Calculated properties

[DD-PBE0 on HSE06 geometries] α-Al2O3 (R-3c), Ga on Al's site next to a vacancy of Al, charge 0, spin 3/2, about C1 symmetry (remark: a state with opposed spins is lower; the ground state is unsure): total aluminum spin population = -0.04 electrons, total gallium spin population = -0.01 electrons, total oxygen spin population = 3.05 electrons